LAK run on ordered FeAl0.75Ga0.25Ge (No. 107) finished: mean density of states in a window of roughly ±0.4 eV centred on E_F = 0.511 states/eV per atom
BEEF-vdW run on Hf3Mo2WN6 (No. 155) finished: mean density of states in a window of roughly ±0.4 eV centred on E_F = 0.439 states/eV per atom
HSE06 run on IrRhPt10 (C2/m), +4.5% biaxial strain in the (001) plane, other dimensions held finished: mean density of states in a window of roughly ±0.4 eV centred on E_F = 1.216 states/eV per atom, strain energy = 96.39 meV per atom, average in-plane stress (tensile positive) = 20.27 GPa
HSE06 run on Ga6PN3Sb2 (Cm) finished: mean density of states in a window of roughly ±0.4 eV centred on E_F = 0.180 states/eV per atom
r2SCAN run on VNi (P2/m) (remark: doubtful: the cells may differ in a second way, such as a distortion that only some of them made, so their differences needn't come from the stated change) finished: mean density of states in a window of roughly ±0.4 eV centred on E_F = 0.986 states/eV per atom, max. Γ phonon freq. (computed cell) = 298.0 cm⁻¹
LDA run on Hf3SnSe8 (No. 164) finished: mean density of states in a window of roughly ±0.4 eV centred on E_F = 0.222 states/eV per atom, mixing energy relative to SnSe2 and HfSe2 in the P-3m1 structure = 46.93 meV per atom
r2SCAN run on Y10PN (P2/m) finished: mean density of states in a window of roughly ±0.4 eV centred on E_F = 1.183 states/eV per atom
r2SCAN run on Y2InGaSe (Cm) finished: mean density of states in a window of roughly ±0.4 eV centred on E_F = 0.207 states/eV per atom, max. Γ phonon freq. (computed cell) = 234.5 cm⁻¹
rVV10 run on SnPt3Te8 (No. 12) finished: mean density of states in a window of roughly ±0.4 eV centred on E_F = 0.417 states/eV per atom, Voigt–Reuss–Hill shear modulus = 22.82 GPa, aggregate Young's modulus Y (VRH) = 59.32 GPa, Poisson's ratio from the Hill-averaged bulk and shear moduli = 0.299
LDA (VWN) run on ordered W0.5Mo0.5Si1.25Ge0.75 (No. 107) finished: mean density of states in a window of roughly ±0.4 eV centred on E_F = 0.175 states/eV per atom
rVV10 run on TiSn3Te8 (No. 10) finished: mean density of states in a window of roughly ±0.4 eV centred on E_F = 0.636 states/eV per atom, Voigt–Reuss–Hill shear modulus = 12.58 GPa, aggregate Young's modulus Y (VRH) = 33.88 GPa, max. Γ phonon freq. (computed cell) = 207.9 cm⁻¹, Poisson's ratio from the Hill-averaged bulk and shear moduli = 0.346
MS2 run on V3Mo2 (Fmmm) finished: mean density of states in a window of roughly ±0.4 eV centred on E_F = 1.072 states/eV per atom
SCAN+rVV10 run on YTi2AlC (No. 123) finished: mean density of states in a window of roughly ±0.4 eV centred on E_F = 0.725 states/eV per atom
MS1 run on ZrVCo (No. 74) finished: mean density of states in a window of roughly ±0.4 eV centred on E_F = 0.980 states/eV per atom
AM05 run on LuRu2GeSi (No. 42) finished: mean density of states in a window of roughly ±0.4 eV centred on E_F = 0.519 states/eV per atom
r²SCAN+SOC run on V3Cr2W7 (No. 71), +1.2% equibiaxial strain in (100) finished: mean density of states in a window of roughly ±0.4 eV centred on E_F = 0.504 states/eV per atom